First-principles data

When Ag2 O4 Rb1 V1 [I-42m] is calculated with r²SCAN, the electron occupation of the 2p subshell per oxygen atom is 4.9 and the occupied O 2p band centre relative to the VBM is -3.43 eV.
When C7H13NO2 [P-1] is calculated with r2SCAN+rVV10, the n-type DOS effective mass is 3.4 mₑ, the N_c at 300 K is 1.6e+20 cm^-3, the splitting between the lowest and second-lowest conduction bands is 0.21 eV, the hole effective mass is 12 mₑ, the m_h* (DOS) is 13 mₑ and the VB effective density of states at 300 K is 1.2e+21 cm^-3.
We ran r²SCAN on Ge1 Li1 O4 Sc1 [Pnma] and found that its bulk elastic modulus is 104 GPa.
We ran r²SCAN on ordered Hf1.5Zr0.5N [P-3m1] and found that its ε_2^inter(3 eV) is 10 and its ε_2^inter(5 eV) is 7.1.
When Cl2 Cs1 I1 Sn1 [P21/m] is calculated with r2SCAN+rVV10, the Cl quadrupolar coupling constant C_Q (absolute value) is 24.4 MHz and the highest-frequency Cl NQR line is 12.2 MHz.
We ran r²SCAN on Ca3MgAg8 [R3m] and found that its ε_2^inter(0.5 eV) is 121, its ε_2^inter(0.75 eV) is 46, its ε_2^inter(1 eV) is 25, its ε_2^inter(1.25 eV) is 12, its ε_2^inter(1.5 eV) is 8.3 and its ε_2^inter(2 eV) is 4.7.
When the 155Gd Mössbauer resonance in Ag1 Gd1 S2 [P41212] is calculated with r²SCAN, the Gd Mössbauer isomer shift with respect to a source in SmPd3 is 0.53 mm/s, the Gd Mössbauer quadrupole coupling constant e²qQ is -1.06 mm/s, the Gd-site V_zz is -2.40 ×10²¹ V/m² and the quadrupole asymmetry parameter for gadolinium is 0.50.
When Ge2 La5 Pt1 [Pbam] is calculated with r²SCAN, the bulk elastic modulus is 54 GPa.
When YMg7Cu5 [Imm2] is calculated with r²SCAN, the ε_2^inter(0.5 eV) is 167, the ε_2^inter(0.75 eV) is 80, the ε_2^inter(1 eV) is 41, the ε_2^inter(1.25 eV) is 22, the ε_2^inter(1.5 eV) is 15 and the ε_2^inter(2 eV) is 9.2.
When Ag1 Ba1 In2 [Cmcm] is calculated with r²SCAN, the bulk elastic modulus is 39 GPa.
We ran r²SCAN on Ga4 Pd8 Sr1 [I4/mmm] and found that its unscreened plasma energy of the conduction electrons is 4.27 eV, its minimum principal-axis bare plasma energy ħω_p,min is 4.14 eV, its localized surface plasmon resonance quality factor −ε_1/ε_2 at 633 nm is 0.35, its percentage of solar radiation absorbed by an opaque slab is 36 %, its visible light transmittance of a 10 nm film is 28 % and its spectral width of the indefinite-permittivity range is 0.00 eV.
We ran r²SCAN on Bi1 In1 Sn4 [C2/m] and found that its ρλ figure of merit along the worst transport axis is 14.8 ×10⁻¹⁶ Ω m².
When Y5Mg4Al4 [I4/m] is calculated with r²SCAN, the 450 nm reflectance is 51 %, the 550 nm reflectance is 51 %, the 633 nm reflectance is 54 % and the 650 nm reflectance is 55 %.
When YbPdCu4 [F-43m] is calculated with r²SCAN, the electron occupation of the 3d subshell per copper atom is 9.7 and the Cu 3d-band center vs. E_F (occupied states) is -3.14 eV.
We ran r²SCAN on B1 Pt1 [R-3m] and found that its enthalpy of formation is -0.20 eV/atom.
We ran r²SCAN on Co2 In4 Sn1 Zr4 [P2/m] and found that its atomic volume is 20.3 A^3/atom.
When Eu1 I3 Sb1 Yb2 [P4/mmm] is calculated with r2SCAN+rVV10, the enthalpy of formation is -1.57 eV/atom.
When Pu5 Ru3 [I4/mcm] is calculated with r²SCAN, the abs(m_spin) on Pu (SOC) is 4.50 Bohr magnetons and the net spin magnetic moment including spin–orbit interaction is 24.22 μB per formula unit.
When As1 Ga1 Sb1 Sr2 [P21/m] is calculated with r2SCAN+rVV10, the ε_2^inter(3 eV) is 11 and the ε_2^inter(5 eV) is 8.2.
When Fe1 Ge2 O8 Pa1 [I-4m2] is calculated with r2SCAN+U, the atomic volume is 12.2 A^3/atom.
We ran r²SCAN on Ca3 Sn1 [P63/m] and found that its total DOS at the Fermi energy calculated with SOC is 0.30 per eV per atom.
When Li4 O6 Rh1 Sn1 [C2] is calculated with HSE, the calculated smallest direct band-gap energy E_g,dir is 1.87 eV.
We ran r²SCAN on Nb1 Pt1 Ta2 [P42/mmc] (remark: metallic, and in good metals electrons carry most of the heat) and found that its B/G ratio is 2.28, its speed of longitudinal sound waves is 4.85 km s⁻¹, its shear sound velocity is 2.55 km s⁻¹, its average elastic wave velocity v_m is 2.85 km s⁻¹, its Debye temperature is 329 K and its amorphous limit of the lattice thermal conductivity is 0.83 W m⁻¹ K⁻¹.
We ran r²SCAN on ordered Cd0.5Zn0.5S2C2N2 [I-4] and found that its C11 is 29.1 GPa, its C12 is 6.8 GPa, its C13 is 7.0 GPa, its C33 is 5.8 GPa, its C44 is 5.1 GPa and its C66 is 2.8 GPa.
When Y6BiAs3P2 [C2/m] is calculated with r2SCAN+rVV10, the shortest Y–As distance is 2.83 Å, the shortest Y–P distance is 2.84 Å and the shortest Y–Bi distance is 3.02 Å.
When YAg2Al3 [P6/mmm] is calculated with r²SCAN, the atomic volume is 18.6 A^3/atom.
When C7H3N2O6Rb [C2/c] is calculated with r2SCAN+rVV10, the electron effective mass at 6° from c* is 1.7 mₑ, the conduction-band effective mass at 6° from the a axis is 4.8 mₑ and the b-axis electron effective mass is 11 mₑ.
We ran r²SCAN on Mn1 Pt12 Sn3 [P4/mmm] and found that its average partial charge on manganese by Bader partitioning is 1.12 e, its average partial charge on platinum by Bader partitioning is -0.40 e and its average partial charge on tin by Bader partitioning is 1.24 e.
When Ge1 Mn2 Rh3 [P-3m1] is calculated with r²SCAN, the shear modulus of elasticity is 96.3 GPa, the E is 248 GPa, the Poisson coefficient is 0.29, the calculated density is 9.86 g/cc, the bulk modulus (K) is 195 GPa and the elastic anisotropy (universal index) is 0.13.
We ran r²SCAN on double perovskite Sr2CaIrO6 and found that its θ_CW is -222 K.
When Br9 Rb3 Sb2 [P21/c] is calculated with r2SCAN+rVV10, the average partial charge on rubidium by Bader partitioning is 0.86 e, the average partial charge on antimony by Bader partitioning is 1.41 e and the average partial charge on bromine by Bader partitioning is -0.60 e.
When Ba2 Ir2 N1 Sn2 [C2/m] is calculated with r²SCAN, the shortest Ir–N distance is 1.84 Å, the shortest Ir–Sn distance is 2.65 Å and the shortest Ba–N distance is 3.00 Å.